DFT results

Calculations on Hf2CdN (P6_3/mmc) with DFT (r2SCAN) yield a net spin moment of 0.00 μB per atom. With r²SCAN+U, we obtain for PbNi(BO3)2 (R-3) a bulk modulus of 156 GPa. Calculations on BaAg6Ge2 (P4/mmm) with r²SCAN+rVV10 yield a ħω_p,a of 4.97 eV, a ħω_p,b of 4.97 eV, a plasma frequency ωp along c of 5.34 eV and a free-carrier plasma frequency along the direction where it is highest of 5.34 eV. With HSE06 with spin-orbit coupling where it matters, over all directions, we obtain for HgIn2O4 (Fd-3m) an effective mass of electrons of 0.18 m_e. With r²SCAN, harmonic, we obtain for LaIrGe3 (I4mm) a one-dimensional root-mean-square displacement of germanium at 298 K from r2SCAN of 0.0831 Å. Calculations on Y3Sn (Pm-3m) with DFT-PBEsol yield a net spin moment of 0.00 μB per atom. Calculations on chalcopyrite CuInS2 with an optimally tuned hybrid (PBE-based) yield a tuned short-range Fock exchange fraction α of 24.7 % and a second central moment of the Wannier function used in the tuning procedure of 3.83 Å². Calculations on the (110) surface of tetragonal Mg2TiO4 with DFT (r2SCAN) yield an ionization energy of 6.24 eV. With strained cells' stresses (r²SCAN), we obtain for RaTa8O14 (Pbam) a longitudinal elastic constant supplied to AMSET of 372 GPa. Calculations on γ-CuI with r²SCAN+rVV10 yield a net spin moment of 0.00 μB per atom. With r²SCAN+rVV10, harmonic, we obtain for HgSn3SbAs (P21/m) a minimum r2SCAN phonon frequency at cell-doubling zone-boundary points (negative if imaginary) of 19 cm⁻¹, a r2SCAN maximum zone-center phonon frequency without the nonanalytic correction of 144 cm⁻¹, a min ω_opt(Γ) (r2SCAN, < 0 if imaginary) of 22 cm⁻¹, a mode-averaged phonon frequency ω_avg from the r2SCAN meta-GGA of 86 cm⁻¹, a ZPVE (r²SCAN) of 16.0 meV/atom and a ratio of the frequencies just above and just below the lowest phonon gap in r2SCAN (1 for a gapless spectrum) of 1. Calculations on CdGe2O5 (P-1) with r²SCAN's bands fitted to HSE06's (with spin-orbit coupling) yield a band-gap energy of the bands employed, from HSE06 with spin-orbit coupling (SOC) of 3.69 eV.